At the HSE level, a defect pair of La-site Y and a native O interstitial in hexagonal lanthanum oxide in P-3m1, trigonal (charge -1, spin 1/2, about Cs symmetry, nucleus: La with 7 O at 2.38 to 2.84 Å, 3.55 Å from the atom with the most spin, mean of 2 alike) (remark: this charge is never the stable one; the isotropic part lacks core polarization) shows a lanthanum-139 principal hyperfine constant closest to zero of -8.93 MHz, a principal ¹³⁹La hyperfine coupling of second-largest magnitude of -12.0 MHz and a lanthanum-139 principal hyperfine constant Azz (largest in magnitude) of -13.3 MHz.